Simulation summary

When oxygen on +4%-strained Ru_ML/Os/Pd(111) is calculated with the mean of r2SCAN and BEEF-vdW, the ΔE_ads(O, θ = 1/4 ML) is -3.10 eV, the adsorption energy of oxygen on increasing the coverage from 1/4 to 1/2 ML is -2.41 eV, the O adsorption energy (θ = 1/2 → 1 ML) is -2.05 eV, the adsorption-induced work-function shift ΔΦ at θ = 1/4 ML is 0.44 eV, the surface-normal vibrational wavenumber of O at 1/4 ML is 428 cm^-1 and the ΔE_swap of the top two layers with O adsorbed is 0.12 eV/atom.
We ran HSE06 + SOC on the P-for-Si substitution in layer 4 of wide a-Ti0.50(Si,Ge)0.50/Si0.5Ge0.5 interface sample 3 (site 2, NN: 1 Ge + 3 Si) and found that its ΔE_seg (bulk reference) is -0.92 eV and its n-SBH change is -0.341 eV.
When B substituting for Si in plane 2 (site 1, 4 Si neighbors) at the a-Ti0.50Si0.50/Si interface, sample 23 is calculated with r2SCAN, the ΔV (doped − undoped) is -9.98 Å^3, the residual ΔE after dopant removal is 8e-05 eV and the magnitude of the irreversible volume change left after dopant removal is 0.11 Å^3.
We ran HSE06 on Ge hopping along Si³⁺-O-C(for Si⁴⁺) at a Si(110)/SiO2 interface, model D (across 10: Si-O-Si 129°) (remark: the structure didn't stay intact) and found that its formation energy (reference: atom in c-Si) is 1.70 eV.